Computed values

Formula	Space group	Case	Theory	Remark	Formation enthalpy [eV]
SnGe5Si2	P3m1	neutral Si vacancy (next to 1 Ge and 3 Sn), 32-atom supercell, elemental reference states	PET-OMAD-S (machine-learned potential)	-	1.03
InGaPSb	P3m1	neutral Sb antisite on the P site, (0001) biaxial strain ε = -2.4% (indexed on the ordered crystal's axes), 36 atoms per cell, elemental reference states	DFT-LDA	doubtful: it includes the strain energy of another functional's geometry	0.25
alpha-cristobalite SiO2	P41212	neutral H interstitial, 24-atom cell, Si-rich	DFT-LDA	doubtful: it includes the strain energy of another functional's geometry	2.67
GaAl5P2Sb4	Cm	neutral Sb vacancy (site 2 of 4), 36-atom supercell, elemental reference states	PET-OMat-S+D3(BJ) (machine-learned potential)	-	2.47
Mg2ZnO3	P-3m1	neutral O vacancy (next to 6 Mg), +1.2% equibiaxial strain in (0001) ∥ cubic {111}, supercell size: 24 atoms, pure elemental reservoirs	PBE+D3	doubtful: it includes the strain energy of another functional's geometry	7.05
gamma-tin nitride	-	neutral N vacancy, Sn-rich limit, 28-atom supercell	PBE+D3	doubtful: it includes the strain energy of another functional's geometry	1.47
BiSb3Se3Te3	-	neutral Se vacancy (next to 1 Bi and 5 Sb) in a sheet, 20-atom cell, from the pure elements	PBEsol+D3(BJ)	-	2.15
silver arsenate	P-43n	neutral Xe interstitial, 32-atom supercell, elemental reference states	DFT (PBEsol)	-	3.47